DFT results

According to rev-vdW-DF2 with HSE06 band edges, interstitial Al in α-Ga2O3 (space group R-3c) (with the pure elements as reservoirs) (remark: a lower state may be missing; an unsure finite-size correction; not checked against measurements) has a formation energy with Fermi level in mid gap of -3.17 eV and a most stable charge with Fermi level in mid gap of 3 e.
At the HSE06 on r2SCAN+rVV10 geometries level, AlN in the NaCl (B1) structure containing 8.33% boron on the metal sites (0 GPa, Al44B4N48 quasirandom supercell, single configuration) (remark: not checked against measurements) shows a highest filled level relative to the wurtzite phase's (aligned at the anions) of 0.11 eV and a lowest empty level relative to the wurtzite phase's (aligned at the anions) of -0.15 eV.
At the B3LYP-D4/C-PCM with 12 explicit outer waters level, the triply charged cation [Ga(NH2OH)(H2O)5]³⁺ in water (octahedral, singlet, ligand bound by 1 O on N, protonated at amine N; ligand, in any protonation state: hydroxylamine) shows a mean bond length from Ga to the ligand's O on N of 1.984 Å, a mean bond length from Ga to water of 2.004 Å, a number of hydrogen bonds donated to the outer waters of 11 and a number of hydrogen bonds accepted from the outer waters of 3.
According to HISS, a N antisite on the Si site in beta-trisilicon tetranitride (N↑ − N↓ equivalent to 0 μB at q = -3 and 1 μB at q = -4, higher-lying local minimum at q = -3) (remark: a lower electronic state was found; one charge is never the lowest (negative U); the same atoms are lower as another defect; an unsure charge correction; from an extrapolated curve; such values missed their lab check) has a relaxation energy (charge -4, from the geometry of charge -3) of 4.23 eV.